initially bare Ru(0001), then modified (added O: 1.3 per nm²), recoil ejection of Ru from the surface, kick along the outward normal to the Ru atom, which has 9 Ru-Ru and 1 Ru-O bonds to the surface and lies 1.09 Å below the highest atom, 0.76 nm² cell at 0 K, one trajectory after a recoil of 9.393 eV by r2SCAN molecular dynamics → attractive force drawing Ru back to the surface after 13.97 fs 3.74 eV/Å, attractive force drawing Ru back to the surface after 25.96 fs 2.29 eV/Å, attractive force drawing Ru back to the surface after 41.66 fs 2.58 eV/Å, attractive force drawing Ru back to the surface after 59.2 fs 2.64 eV/Å, attractive force drawing Ru back to the surface after 77.2 fs 2.16 eV/Å, attractive force drawing Ru back to the surface after 101.2 fs 1.80 eV/Å